Simulation summary

BaSr4H10 (R-3m) by DFT-r2SCAN => theoretical direct gap E<sub>g</sub>^dir 2.61 eV